First-principles data

crystal	symmetry	theory	result
hexagonal HfTiAsP	P-6m2	r2SCAN	E_F-referenced center of mass of the occupied As 4p partial DOS -3.46 eV; number of electrons in occupied 3p states per P atom 3.8; E_F-referenced center of mass of the occupied P 3p partial DOS -4.34 eV
cubic MnAlCr4S8	F-43m	r2SCAN	E_F-referenced center of mass of the occupied S 3p partial DOS -4.64 eV
Rb3Sc2PaTe6	C2/m	r2SCAN+rVV10	E_F-referenced center of mass of the occupied Pa 5f partial DOS -1.03 eV; number of electrons in occupied 5s states per Te atom 1.7; E_F-referenced center of mass of the occupied Te 5s partial DOS -11.71 eV; number of electrons in occupied 5p states per Te atom 4.8; E_F-referenced center of mass of the occupied Te 5p partial DOS -3.36 eV
Ca2Pd4InAs3	P-4m2	r2SCAN	E_F-referenced center of mass of the occupied As 4s partial DOS -11.48 eV; number of electrons in occupied 4p states per As atom 3.9; E_F-referenced center of mass of the occupied As 4p partial DOS -3.70 eV
La3PS2	Immm	r2SCAN+rVV10	E_F-referenced center of mass of the occupied S 3p partial DOS -4.50 eV
monoclinic Y6P3Se2S	C2/m	r2SCAN	E_F-referenced center of mass of the occupied S 3p partial DOS -5.01 eV
monoclinic MnHfTe4	P2/m	r2SCAN+rVV10	E_F-referenced center of mass of the occupied Te 5p partial DOS -2.69 eV
monoclinic Co2IrNb4Se12	C2/m	r2SCAN+rVV10	E_F-referenced center of mass of the occupied Se 4p partial DOS -3.27 eV